DFT results

[rev-vdW-DF2] SiHI2 adsorbed on Ni-terminated δ-Ni2Si(100) (axes b < a < c) precovered with 22.9 Ni per nm², in-plane cell area 1.05 nm² (remark: an adsorbed state may be short-lived): shortest I–Ni bond length between adsorbate and surface = 2.55 Å, shortest Si–Ni bond length between adsorbate and surface = 2.15 Å, shortest H–Ni bond length between adsorbate and surface = 1.61 Å, longest iodine-silicon bond length in the adsorbate = 2.71 Å, intra-adsorbate Si–H bond length = 1.68 Å